Computed values

We ran RPBE//rev-vdW-DF2 on the reaction Zr(N(CH3)2)(Cp)* → Zr(N(CH3)2)* + (Cp)* on Al-terminated D023-ZrAl3(110) (remark: this method puts whole depositions too far uphill) and found that its energy of reaction with all species adsorbed separately is 1.18 eV.
We ran LAK with a full core hole on r2SCAN geometries on an O atom (neighbours Ga at 1.87 Å (which has 5 O), Zn at 1.91 Å (4 O), Zn at 1.96 Å (4 O)) in non-crystalline Ga-Zn oxide of metal composition Ga:Zn = 1:5 (undefected host, quenched structure no. 1, broadening width 1 eV, energies corrected to reproduce the experimental peak in ZnO) (remark: such values missed their lab check; a learned potential made the glass) and found that its O K-edge XANES onset energy at σ = 0.25 Mb is 532.16 eV, its E_centroid (O K-edge XAS, 528–548 eV) is 538.57 eV, its X-ray absorption peak energy E_p (O K edge, 1st of 2 peaks) is 534.6 eV and its O K-edge photoabsorption peak location (no. 2 of 2) is 545.9 eV.
When In(Sn)–In(Sn) in tetragonal rutile SnO2 (charge -1, spin 1/2, about Cs symmetry, nucleus: Sn with 6 O at 2.03 to 2.07 Å, 4.68 Å from the atom with the most spin) is calculated with r2SCAN on HSE06 geometries, the atomic spin population (Voronoi partitioning) is -0.001 electrons.
When Lu(Hf)–C(O) in monoclinic HfO2 (most stable geometry for each charge state) is calculated with DD-r2SCAN (remark: not checked against measurements), the defect relaxation volume in charge state +3 at E_F = E_VBM is 7.7 Å3, the Ω_rel for q = +3 with E_F at the conduction-band minimum is 11.4 Å3, the gradient of formation energy against tensile biaxial strain, (001) plane, charge +3, p-type limit (E_F at VBM) is -164 meV/% and the slope of defect formation energy vs. tensile strain, uniaxial stress along [100], charge +3, Fermi level at the valence band edge is 19 meV/%.
When the Fe(Hf) defect in HfZrO4 (Pc) (N↑ − N↓ equivalent to 4 μB at q = +2 and 5 μB at q = +1, higher-lying local minimum at q = +1) is calculated with r²SCAN (remark: the same atoms are lower as another defect; a lower electronic state was found; the host also self-traps holes; such barriers missed their lab check, and real ones can be far lower), the classical hole capture barrier at charge +1 from the configuration coordinate diagram is 0.07 eV.
We ran ωB97M-V/SMD//B3LYP-D4 on Si–N bond cleavage in the silicon oxynitride cluster model Si(OSiH3)2(OH)-NHSiH3 by HF in aqueous solution (extra explicit waters: 3, etchant: 1 M, mechanism: associative) (remark: this method missed its lab check) and found that its Gibbs free energy of the reactant complex relative to the separated reactants at 25 °C is 19.8 kJ/mol.
When an O atom (bonded to 3 Ga; 3.69 Å from the defect) at an O vacancy holding one H (charge +1; as H on metal; the missing O was bonded to 3 Ga; nearest metals Ga at 1.8 Å, Ga at 2.1 Å, Ga at 2.4 Å, Ga at 3.2 Å and Ga at 3.5 Å) in Ga2O3 in the amorphous phase is calculated with r²SCAN (remark: such values missed their lab check; a learned potential made the glass), the ¹⁷O quadrupolar coupling constant C_Q is 5.47 MHz and the η_Q is 0.31.
We ran r2SCAN-D4/SMD//B3LYP-D4 on H3PO4-assisted hydrolysis of the Si–H bond of the silicon cluster model Si(SiH3)2(OH)-H in aqueous solution (extra explicit waters: 3, etchant: 1 M, mechanism: associative) (remark: this method missed its lab check) and found that its maximum Gibbs energy rise from the reactants or any minimum to a later transition state at 25 °C is 92.5 kJ/mol and its log10 of the per-bond transition state theory rate in s⁻¹ at 25 °C in 1 M etchant is -3.4.
When aqueous-phase Si–N bond breaking by HF in silicon nitride modeled by the SiF3-NHSiF3 cluster (extra explicit waters: 3, etchant: 1 M, mechanism: associative) is calculated with PBE0-D3(BJ)/SMD//B3LYP-D4 (remark: this method missed its lab check), the Gibbs free energy of the reactant complex relative to the separated reactants at 25 °C is 24.2 kJ/mol, the ΔG_TS1 vs. isolated reactants (Si–F bond making plus 2 H transfers, T = 25 °C) is 28.1 kJ/mol, the relative free energy ΔG of the adduct IM1 at 25 °C (separated reactants taken as zero) is -20.3 kJ/mol, the relative free energy of TS2 at 25 °C (Si-O bond formation, separated reactants taken as zero) is 16.7 kJ/mol, the G_rel of intermediate 2 (adduct, 25 °C, reference: reactants at infinite separation) is 15.4 kJ/mol and the Int3 adduct free energy vs. free reactants (25 °C) is -29.8 kJ/mol.
When V(Al)–C(Al) in sapphire (Al2O3) (charge +3, C3 symmetry, local vibrational mode: the highest of 2, 2-fold degenerate) is calculated with r²SCAN (remark: its lab check passed, but had no case like this; the ground state's spin is unsure), the harmonic vibrational frequency shift on substituting ¹³C for the defect's ¹²C is -42.3 1/cm.
When a Ga atom (bonded to 4 O; 2.97 Å from the defect) at interstitial H (charge -1; as a hydroxyl; nearest metals Ga at 2.5 Å, Zn at 2.7 Å, In at 2.7 Å, Ga at 3.0 Å and In at 3.0 Å) in amorphous In-Ga-Zn oxide (In:Ga:Zn = 1:4:1) is calculated with LAK on r2SCAN geometries (remark: such values missed their lab check; a learned potential made the glass; it may ionize in a larger cell; metals trap two of the electrons, and in HSE06 such forms are almost never as stable as charge +1; includes a lasting rearrangement of the glass), the C_Q(⁷¹Ga) is 13.9 MHz.
When a single Pd atom adsorbed at an A-type, square-microfaceted step of Os(0001) is calculated with transition-state theory on RPBE with r2SCAN+rVV10's prefactor (remark: the same calculation in r2SCAN+rVV10 missed its lab check on barriers), the k_edge per path for hopping along the step foot (T = 25 °C) is 190 s⁻¹, the k_edge per path for hopping along the step foot (T = 100 °C) is 24000 s⁻¹, the k_edge per path for hopping along the step foot (T = 250 °C) is 6e+06 s⁻¹ and the k_edge per path for hopping along the step foot (T = 400 °C) is 1.3e+08 s⁻¹.
We ran optB88-vdW//rev-vdW-DF2 on COOH adsorbed on the Ir(211) surface precovered with 9.1 × 10^14 CO/cm² (A = 1.09 nm²) (remark: the same calculation in rev-vdW-DF2 missed its lab check on clean surfaces) and found that its formation energy E_f with respect to gaseous H2O, CH4 and H2 is 1.32 eV and its adsorption energy penalty vs. the clean surface (positive = weaker binding) is 0.77 eV.
We ran PW6B95-D3(BJ)//ωB97X-D3(BJ) on the product-side complex on the gas-phase ligand-exchange pathway from Nb(CH3O)5 + AlCl3 to Nb(CH3O)4Cl + Al(CH3O)Cl2 (multiplicity = 1) (remark: not checked against measurements) and found that its ΔH(298 K) relative to separated reactants is -251.5 kJ/mol.
We ran r2SCAN with semicore states on a Ga atom (bonded to 4 O at 1.81 to 1.87 Å) in non-crystalline In-Ga oxide of metal composition In:Ga = 1:2 (quenched sample no. 4, free of defects) (remark: such values missed their lab check; a learned potential made the glass) and found that its C_Q(⁷¹Ga) is 20.2 MHz.
When the Bi(C) defect in orthorhombic Si2CN4 (Aea2) is calculated with r²SCAN, the distance between Bi and its nearest neighbor N in the 0 charge state is 2.05 Å, the off-center displacement of Bi (charge state 0) is 1.20 Å, the distance between Bi and its nearest neighbor N in the -1 charge state is 2.03 Å, the off-center displacement of Bi (charge state -1) is 1.08 Å, the distance between Bi and its nearest neighbor N in the -2 charge state is 2.09 Å and the off-center displacement of Bi (charge state -2) is 1.33 Å.
We ran r2SCAN ΔSCF on a Ru atom (bonded to 11 Ru at 2.64 to 2.73 Å and 1 Al at 2.77 Å; bonded to the added Al; 2.0 Å into the electrode from the electrode's outer plane) at Al on Ru's site (in the electrode's outer plane) in a stack of Ru(0001)/a-SiO2/Ru(0001) stack with 1.1 extra O atoms per nm² (remark: atoms' shifts narrowly missed their lab check; one small model of the interface) and found that its Ru 3d BE shift vs. the same atom without the defect is -0.29 eV.
When the Ag(Mg) defect in cubic MgO (Fm-3m) (charge +2, spin 1/2, about D4h symmetry, nucleus: O with 1 Ag at 2.02 Å and 5 Mg at 2.15 to 2.27 Å, 2.02 Å from the atom with the most spin, mean of 4 alike) is calculated with HSE, the smallest-magnitude principal value of the ¹⁷O hyperfine tensor is -2.17 MHz, the principal component of A(¹⁷O) with the second-largest magnitude is -2.36 MHz, the principal component of A(¹⁷O) with the largest absolute value is -23.6 MHz and the core contribution to the ¹⁷O Fermi contact term is 5.34 MHz.
We ran a mean-field microkinetic model on RPBE//rev-vdW-DF2 (worse than guessing on published processes) on the thermal ALD recipe for CoSi2 on silicon-terminated CoSi2(111) with CoCl2·TMEDA dosed before SiH3Cl (doses: 10 Pa for 2 s then 100 Pa for 10 s, with 5 s purges, tmeda: tetramethylethylenediamine) (remark: this model missed its lab check; growth from the precursor alone may be false; the precursor already loosens a ligand as it lands; the model has no sink for the precursor's carbon, so any that stays limits growth; some by-products' volatility is assumed; saturation is unsure, as dense layers rebuild the surface; no growth of CoSi2; that may be false, as this functional puts deposition too far uphill) and found that its net areal density of Co atoms added per cycle at 200 °C is 0.073 atoms/nm² and its net areal density of Si atoms added per cycle at 200 °C is 0.073 atoms/nm².
When Sb diffusion via vacancies in cubic Au (Fm-3m) (Au-site substitutional–vacancy pair, vacancy also on the Au site) is calculated with PBEsol on r2SCAN geometries (remark: not checked against measurements), the 3D migration barrier is 0.74 eV, the peak energy of the highest impurity–vacancy exchange step, measured from the most strongly bound impurity–vacancy pair is 0.53 eV and the E_b(solute–vacancy), with E_b > 0 for attraction is 0.21 eV.
When octafluorocyclobutane adsorbed on GaN(0001), with NH2 on three in four of the top Ga atoms and NH3 on the rest (non-dissociative adsorption, θ = 0.95 nm⁻²) is calculated with ωB97M-V//r2SCAN+rVV10 (remark: not checked against measurements; the slab has an unscreened polarization field), the binding energy to the surface (negative if bound) is -0.39 eV.
When the surface reaction SiH2Cl2* → SiHCl2* + H* on the (110) face of CsCl-type RuSi with mixed Ru–Si termination and 2.1 preadsorbed C(CH2)3 per nm² (0.97 nm² cell, tmm: trimethylenemethane) is calculated with harmonic transition-state theory on optB88-vdW//rev-vdW-DF2 (remark: the same calculation in rev-vdW-DF2 missed its lab check on clean surfaces' barriers; the surface itself rearranges; the layer rearranges into a higher form than its reference, and a lower one may exist; an adsorbed state may be short-lived; it may split as it lands), the base-10 logarithm of the forward reaction rate constant in s⁻¹ at 200 °C is 11.1, the base-10 logarithm of the forward reaction rate constant in s⁻¹ at 300 °C is 11.5 and the base-10 logarithm of the forward reaction rate constant in s⁻¹ at 400 °C is 11.8.
We ran B3LYP-D4/C-PCM with no outer waters on [Ge(C7H5O3)(OH)3(H2O)](aq) (trigonal bipyramidal, singlet, ligand bound by 1 carboxyl O, protonated at phenolic O; ligand, in any protonation state: salicylate) and found that its internuclear distance between the most positively charged H and the O bonded to it is 0.973 Å, its zero-point energy (ZPE) is 462.8 kJ/mol and its coordination number of the Ge center is 5.
We ran r2SCAN+rVV10 on the reaction Si-Si + NH3 → Si-NH2 + H-Si of one molecule with one Si-Si bond in Si-rich a-SiN:H with 13 at.% H (Si52N56H16 model) (at one 2.37 Å bond picked for a low product, with the attacked Si bonded to 3 N and 1 Si, and the leaving Si to 3 N and 1 Si at angles of 98°, 98° and 117° to the bond, at the transition state) (remark: the glass is a bond-switching model; other bonds change too) and found that its imaginary frequency (rest of the glass fixed) is 1434 1/cm, its distance d between the Si at the site of attack and the leaving Si is 2.61 Å, its Si(attacked)–N(molecule) distance is 2.38 Å, its distance between the attacking molecule's nitrogen and the transferring hydrogen is 1.44 Å and its Si···H distance (leaving atom to transferred atom) is 2.10 Å.
When the band of the bend of CH bonded to two C and Hf (mixed with the C-C stretch of CH bonded to two C and Hf; the 2nd highest in wavenumber of 4 such; 6 modes per cell) at the reacting site after the step O-H* + Hf(MeCp)2Me(OMe) → O-Hf(MeCp)2Me* + MeOH on (101)-oriented alpha-cristobalite SiO2 with 4.9 Q3 Si-OH surface sites per nm² (simulation cell of 1.6 nm²) is calculated with r2SCAN+rVV10 (remark: such values missed their lab check in r2SCAN+rVV10; the product may have lower forms), the intensity-weighted average harmonic wavenumber is 1069 1/cm and the harmonic vibrational frequency upon H-to-D isotopic substitution is 800 1/cm.
When gaseous SnFCl (name: chlorofluorotin) is calculated with binary-encounter-Bethe (BEB) theory on G0W0 levels//ωB97X-D3(BJ) (remark: not checked against measurements), the electron-impact ionisation rate coefficient for Maxwellian electrons at kT = 2 eV is 1.8e-16 m³/s, the electron-impact ionisation rate coefficient for Maxwellian electrons at kT = 3 eV is 1.7e-15 m³/s, the electron-impact ionisation rate coefficient for Maxwellian electrons at kT = 5 eV is 1.1e-14 m³/s and the electron-impact ionisation rate coefficient for Maxwellian electrons at kT = 10 eV is 6e-14 m³/s.
We ran r2SCAN+rVV10 on (Ti, Li)-codoped rock-salt MgO (1 Ti and 2 Li replacing Mg, 16 formula units) (stress-free I4/mmm cell, most stable atomic arrangement found) (remark: not checked against measurements) and found that its greatest distance of any O atom from its ideal site is 0.14 Å.
We ran r²SCAN on a Ge dangling bond (backed by three Ge) near the interface of GeO2 on Ge(001) (1.5 Å into the Ge from interface 2, total charge 0, reaction: Ge• + H2 → Ge-H + H) (remark: one path at one site in one model; not checked against measurements) and found that its reaction energy ΔE_r with non-interacting reactants and non-interacting products is 1.84 eV.
When the ligand transfer F* + AlCl(CH3)2 → CH3* + AlFCl(CH3), which hands CH3 to a top Si atom (originally bonded to 3 N and 1 F) on Si3N4(0001) (beta phase) with surface concentrations of 6.0 × 10¹⁴ F/cm² and 6.0 × 10¹⁴ NH/cm² (cell area 1.50 nm²) is calculated with rev-vdW-DF2//r2SCAN+rVV10 (remark: r2SCAN+rVV10 missed its lab check on barriers; a higher saddle may lie on the way), the energy barrier from the adsorbed state is 1.73 eV, the energy of the TS referenced to the separated reactants is 0.98 eV, the reverse barrier height referenced to the adsorbed products is 1.65 eV and the highest overall barrier between any state and a later state, with the desorption step counted is 1.73 eV.
When an O atom (of a hydroxyl; neighbours In at 2.12 Å (which has 5 O), Zn at 2.24 Å (5 O), In at 2.28 Å (6 O); H at 1.009 Å; 1.01 Å from the defect) at interstitial H (charge +1; as a hydroxyl; nearest metals Zn at 2.5 Å, In at 2.7 Å, In at 2.7 Å, In at 2.7 Å and Zn at 2.9 Å) in amorphous In-Ga-Zn oxide (In:Ga:Zn = 2:1:3) (1 eV broadening, energy scale calibrated to ZnO's measured peak) is calculated with r2SCAN with half a core hole (remark: such values missed their lab check; a learned potential made the glass; includes a lasting rearrangement of the glass), the O K-edge XANES onset energy at σ = 0.25 Mb is 532.81 eV, the E_centroid (O K-edge XAS, 528–548 eV) is 539.84 eV, the X-ray absorption peak energy E_p (O K edge, 1st of 3 peaks) is 535.2 eV, the O K-edge photoabsorption peak location (no. 2 of 3) is 538.2 eV and the O K-edge absorption peak energy (3rd of 3 peaks) is 540.7 eV.
When the reaction Ru(tmm)(CO)3(g) + Al(C2H5)3(g) → RuAl(s) + 5/2 CH3CCH(g) + 5/4 C2H4(g) + 3 CO(g) + 3 H2(g) (tmm: trimethylenemethane) is calculated with CCSD(T) with measured sublimation enthalpies and rev-vdW-DF2's formation energy of the solid, the heat of reaction at 298 K (ΔH) is 5.56 eV.
We ran LAK ΔSCF on r2SCAN geometries on an In atom (with a share of the trapped electrons; neighbours O at 2.07, 2.20, 2.30 and 2.44 Å; nearest metal In at 2.90 Å; 1.64 Å from the defect) at an O vacancy with one H 2.5 Å away (charge -1; as H on metal; the missing O was bonded to 3 In and 1 Zn; the metals nearest to the vacant site are In at 1.6 Å, In at 1.8 Å, Zn at 2.7 Å, In at 2.7 Å and In at 3.3 Å) in amorphous In-Ga-Zn-O (In:Ga:Zn = 5:1:3) (remark: not checked against measurements; a learned potential made the glass; metals trap two of the electrons, and in HSE06 such forms are almost never as stable as charge +1; without the cell's charged background, about 0.2 eV higher per unit of positive charge) and found that its In 3d BE shift vs. mean In BE of the defect-free film is -0.07 eV.